formula	symmetry	case	experimental value	theory	remark	vacuum work function [eV]
FeB4	Pnnm	(010)-oriented surface, 7.9 Å slab	-	DFT (PBEsol)	doubtful	5.83
L12 MnPt3	Pm-3m	(111)-oriented surface, 4.5 Å slab	-	DFT (PBEsol)	-	5.31
TiTaSiGe	Pmmn	(100)-oriented surface, 5.4 Å slab	-	DFT (PBEsol)	-	4.25
Ti2MoAl	Fm-3m	(110)-oriented surface, 4.4 Å slab	-	DFT-LDA	-	4.48
MnP-type NiSi	Pnma	(100)-oriented surface, 7.7 Å slab	NiSi (Pnma): work function 4.82 eV	WC	-	4.73
WVS4	C2/m	sheet, 2 layers	-	r2SCAN+D3(BJ)-ATM	-	6.02
NbSe2	-	sheet, under +0.5% of biaxial strain in its plane	-	DFT (PBEsol)	-	5.60
Ta2VC3	I4/mmm	(110)-oriented surface, 8.7 Å slab	-	DFT (PBE)	-	3.70
TaMoN2	P-3m1	(10-10)-oriented surface, 9.9 Å slab	-	DFT (PBEsol)	-	4.33
B2 ScRu	Pm-3m	(110) surface, 6.7 Å film	-	DFT (PBE)	-	4.21
CoPdNi	P3m1	(11-20)-oriented surface, 5.2 Å slab	-	vdW-DF2	-	4.55
CoFe	-	(010) film, about 8 Å thick ({110} on the underlying cubic axes), with Ru for the outermost Fe	-	DFT (PBEsol)	-	5.18
pyrite-type NiS2	Pa-3	(001) surface, 11.0 Å film	-	DFT-LDA	-	5.21
MgAl	R-3m	(10-10)-oriented surface, 8.8 Å slab	-	r2SCAN meta-GGA	-	3.83
MgBC	P-6m2	(11-20)-oriented surface, 5.7 Å slab	-	PW91	-	3.37
Sb	-	(0001) surface slab, approximately 7 Å thick, with Sn on the outermost Sb sites	-	DFT (PBEsol)	-	4.40